Computed values

* MnNiAlSi (F-43m, no. 216): DFT-PBE K0 190 GPa
* GaAlO3 (R32, no. 155): RPBE (remark: doubtful) orientationally averaged effective hole mass (harmonic average) 1.657 mₑ
* WAs (P6_3mc, no. 186), (10-10) slab, 10.5 Å thick: revPBE (remark: doubtful: it includes the strain energy of another functional's geometry) surface energy per unit area -0.36 J/m2
* Ga2OSTe (Imm2, no. 44), point defect I_Te (site 2 of 2), sublattice concentration 1/6: PET-OMat-S (machine-learned potential) ΔE_sub 0.23 eV
* B1 SrO, point defect Sr_i^{0}, supercell of 32 atoms, under strontium-rich conditions: rSCAN (remark: doubtful: it includes the strain energy of another functional's geometry) formation energy 7.15 eV
* RbSn3 (P6_3/mmc, no. 194), (0001) slab, 10.7 Å thick: vdW-DF-cx IP 3.35 eV
* ThRhAl (P31m, no. 157): DFT-PBEsol density of states N(E) averaged over approximately EF ± 0.4 eV 0.656 states/eV per atom
* CsI3 (Pnma, no. 62), (001) slab, 10.1 Å thick: DFT (LDA) electron affinity (EA) 4.22 eV
* SnO2, slab cut parallel to the (100) plane, thickness ≈ 12 Å, Se substituted for the outermost O: DFT-PBEsol mean NN distance 2.126 Å, thickness d from the bottommost to the topmost atom 13.31 Å, nearest-neighbor distance between a substituted site and the rest of the film 2.538 Å
* Al3GaAs4 (Pm-3m): PET-OMat-S (machine-learned potential) K0 80 GPa
* Ge2TeSe (R3m, no. 160), point defect Bi_Te (site 2 of 2), sublattice concentration 1/8: DFT-PBEsol ΔE_sub 0.91 eV
* Ag7Cu6Al (Pm, no. 6), point defect V_Cu^{0} (site 6 of 6), 28-atom supercell, elemental reference states: DFT (LDA) (remark: doubtful: it includes the strain energy of another functional's geometry) formation energy 0.85 eV
* Pb2TiTaO6 (P4/mmm): DFT (r2SCAN) cell parameter a 4.003 Å, c 8.027 Å
* TiSiC2 (P6_3mc, no. 186), (11-20) slab, 8.0 Å thick: DFT-PBE mean NN distance 1.892 Å, extent of the slab's atomic coordinates along the surface normal 6.599 Å, minimum interatomic distance 1.792 Å
* MgZnLa4O8 (Cmmm, no. 65): PBE+D3+U calculated Eg 2.28 eV
* Ga5AlAs6 (R3, no. 146), point defect As_Ga^{0} (site 3 of 3), 48-atom supercell, elemental reference states: PBE+D3(BJ) (remark: doubtful: it includes the strain energy of another functional's geometry) formation energy 1.87 eV